Simulation summary

When the reaction O-H* + RuO4 → O-RuO3(OH)* at a full inhibitor layer of methanesulfonic acid (bound by MeSO3H + OH* → CH3SO3* + H2O; 3.4 per nm²), less one molecule per cell, on amorphous SiO₂ surface bearing 4.1 OH groups per nm² (1.45 nm² slab cell, gas phase at 10 Pa) is calculated with transition-state theory on optB88-vdW//r2SCAN+rVV10 (remark: not checked against measurements; one patch of a glass that a learned potential made; the slab has a lower form; with estimated vibrations), the decadic logarithm of the rate coefficient in s⁻¹ for reaction out of the adsorbed state at 250 °C is -1.1.